## Sn2Rh in I4/mcm
r²SCAN results
remark: without LO-TO splitting
highest zone-center phonon: 227 cm⁻¹

## GaCu2Ir in P4/mmm
r²SCAN results
remark: doubtful: differences from other cells or methods may come from unequal k-meshes, smearings or other settings; without LO-TO splitting
highest zone-center phonon: 236 cm⁻¹

## KSeO2H in P2_1/m, on the lattice of KSeO2F
r²SCAN results
remark: without LO-TO splitting
highest zone-center phonon: 1953 cm⁻¹

## Na3O4F in I4/mmm
SevenNet-l3i5 (machine-learned potential) results
remark: without LO-TO splitting
highest zone-center phonon: 1162 cm⁻¹